{"formula": "amorphous Al2O3 with 7.2 OH per 100 Å² of surface", "case": "reaction O-H* + MoO2Cl2 → O-MoO2Cl* + HCl at a full inhibitor layer of HCOOH (bound by HCOOH + OH* → CHO2* + H2O; 4.5 per nm²), in-plane cell area 1.11 nm², pressure of the gas 10 Pa", "xc": "transition-state theory on r²SCAN+rVV10", "remark": "not checked against measurements; an unconfirmed saddle; one patch of a glass that a learned potential made; the slab has a lower form; with estimated vibrations", "log10 of the net rate per site in s⁻¹ at 250 °C, ignoring competing reactions": -7.1, "log10 of the net rate per site in s⁻¹ at 400 °C, ignoring competing reactions": -5.7, "log10 of the net rate per site in s⁻¹ at 550 °C, ignoring competing reactions": -4.8}
{"formula": "monoclinic IGZO", "sg": "No. 10", "case": "S replacing O, ordered cation arrangement, at the O site with 2 Ga and 2 Zn nearest neighbours, mean distance 2.03 Å, net magnetization 0 μB in charge state +2 and 1 μB in charge state +1, metastable structure in charge state +2", "xc": "DD-r²SCAN", "remark": "one charge is never the lowest (negative U); a lower electronic state was found; one vibration describes it poorly; from an extrapolated curve; such values missed their lab check", "HR factor, q = +1, starting at the q = +2 geometry": 150}
{"formula": "a free-standing (011) film of 8 cation layers cut from monoclinic (P21/c) HfO2", "case": "with 3 NH3 taken up on each face per 37 Å² cell", "xc": "one-shot HSE06 on r²SCAN+rVV10 orbitals and geometries", "remark": "not checked against measurements; sensitive to the arrangement of H", "Δ(E_vac − E_VBM) relative to the bare film (bulk VBM, mean of the two faces) [eV]": -2.00}
{"formula": "α-quartz silica", "case": "complex of B replacing Si and C replacing O, charge 0, C1 symmetry, local vibrational mode: the 2nd highest of 3, shared by the defect's C and B", "xc": "r²SCAN", "mode kinetic energy fraction on the defect B": 0.48, "modal KE fraction (O neighbour, 1.36 Å from defect B)": 0.29, "mode kinetic energy fraction on the defect C": 0.12, "modal KE fraction (O neighbour, 1.40 Å from defect C)": 0.04, "inclination to the c axis of the motion of the boron atom in the defect [°]": 27}
{"formula": "surface decomposition of SiHF3* to SiHF2* + F* on the Si termination of CoSi2(111)", "xc": "optB88-vdW//rev-vdW-DF2", "remark": "the same calculation in rev-vdW-DF2 missed its lab check", "activation energy from the adsorbed reactant [eV]": 0.99, "TS energy vs. gas-phase reactant [eV]": 0.72}
{"formula": "gas-phase reaction CH2NH → CHNH + H", "xc": "ωB97M(2)//PBE0-D3(BJ)", "remark": "not checked against measurements", "ΔH_298K of reaction [kJ mol⁻¹]": 400.2}
{"formula": "Sc at the (10-12)[1-210] symmetric tilt grain boundary in hcp Ru", "case": "one solute atom per 0.69 nm²", "xc": "PBEsol", "remark": "only its sign in r2SCAN was checked against measurements", "solute-induced change in the work of separation per solute atom in the Rice-Wang model, solute staying where cleavage leaves it (negative = embrittling) [eV]": -0.34}
{"formula": "amorphous MoO3 surface bearing 4.1 OH groups per square nanometer, a model of the native oxide on Mo metal", "case": "3-hexyne adsorbed, lateral cell area: 1.46 nm²", "xc": "transition-state theory on optB88-vdW//r²SCAN+rVV10", "remark": "not checked against measurements; one patch of a glass that a learned potential made", "Arrhenius E_a for molecular desorption at 250 °C [eV]": 0.60, "log10 of the molecular desorption rate constant in s⁻¹ at 150 °C": 9.6, "log10 of the molecular desorption rate constant in s⁻¹ at 250 °C": 11.0, "log10 of the molecular desorption rate constant in s⁻¹ at 350 °C": 11.9, "log10 of the molecular desorption rate constant in s⁻¹ at 450 °C": 12.6}
{"formula": "amorphous Si3N4 terminated with 4.3 F atoms and 4.3 NH groups per nm²", "case": "etch step (*N)3SiF + H2O(g) → (*N)2SiF(OH) + *NH (H2O breaking the Si-N back bond), at the silicon atom that originally has one 1.58 Å Si-F bond and 1.73, 1.77 and 1.80 Å Si-N bonds, losing the 1.80 Å bond, 1.16 nm² per cell", "xc": "r²SCAN+rVV10", "remark": "its edge-sharing tetrahedra may be unusually reactive; one patch of a glass that a learned potential made; one site of one small amorphous model; the surface is metastable, as it has a lower form", "Δμ_z per cell (surface with adsorbed products − initial surface, z pointing out of the surface) [e Å]": 0.26}
{"formula": "Si-N bond-breaking reaction in wet etching of silicon nitride by aqueous F⁻ (cluster model Si(NH2)2F-NHSiH3)", "case": "1 M etchant, 4 more waters treated explicitly, associative channel", "xc": "B3LYP-D4/C-PCM", "remark": "this method missed its lab check; probably overstates the barrier, as another protonated group would leave first; ωB97M-V's Si-N barriers are far below those from measured etch rates", "Gibbs free energy increase at 25 °C between the two points that define the ωB97M-V barrier [kJ mol⁻¹]": 89.1}
{"formula": "cubic iridium", "sg": "No. 225", "case": "(211) surface plane", "xc": "r²SCAN+rVV10//rev-vdW-DF2", "remark": "not checked against measurements", "work function [eV]": 5.37, "lab value": "Ir (fcc, Fm-3m): work function 5.27 eV"}
{"formula": "pristine (100) surface of TiN", "case": "MoOF4 adsorbed on a full inhibitor layer of acetic acid (bound by AcOH → C2H3O2* + ½ H2; 5.6 per nm²), less one molecule per cell,, in-plane cell area 1.78 nm², pressure of the gas 10 Pa", "xc": "transition-state theory on rev-vdW-DF2//r²SCAN+rVV10", "remark": "not checked against measurements; with estimated vibrations", "log10 of the equilibrium site occupancy (fraction of sites) by the intact molecule at 400 °C, neglecting reactions": 0.0}